Calculations on the recoil ejection of AlF from the surface of fluorinated α-Al₂O₃(11̄02) with 8.2 terminal F and 8.2 bridging F per nm² (kick along the outward normal to the group AlF as a whole with ligands that it shared with its neighbours, which has 5 Al-O and 2 F-Al bonds to the surface and whose Al lies 3.19 Å below the highest atom, 1.22 nm² cell at 0 K, one trajectory after a recoil of 21.16 eV, the departing fragment being the kicked atoms with any ligands that hung on them, less any that have broken away) with r2SCAN molecular dynamics yield a m_sph of the departing fragment at t = 5.82 fs of 0.00 μB, a m_sph of the departing fragment at t = 12.35 fs of 0.00 μB, a m_sph of the departing fragment at t = 20 fs of 0.00 μB, a m_sph of the departing fragment at t = 28.07 fs of 0.00 μB, a m_sph of the departing fragment at t = 37.5 fs of 0.00 μB and a m_sph of the departing fragment at t = 47.71 fs of 0.00 μB. Calculations on the recoil ejection of HfCl from the surface of HCl-dosed clean amorphous HfO₂, 0.8 HCl/nm² (kick along the outward normal to the group HfCl as a whole, which has 5 Hf-O bonds to the surface and whose Hf lies 2.21 Å below the highest atom, 1.19 nm² cell at 0 K, one trajectory after a recoil of 25.37 eV, the departing fragment being the kicked atoms with any ligands that hung on them, less any that have broken away) with r2SCAN molecular dynamics (remark: may be off, as the trajectory didn't conserve energy well; a learned potential made the glass) yield a m_sph of the departing fragment at t = 98.8 fs of 0.00 μB, a m_sph of the departing fragment at t = 118.3 fs of 0.00 μB, a m_sph of the departing fragment at t = 140.8 fs of 0.00 μB, a m_sph of the departing fragment at t = 163.3 fs of 0.00 μB, a m_sph of the departing fragment at t = 188.8 fs of 0.00 μB and a m_sph of the departing fragment at t = 214.3 fs of 0.00 μB.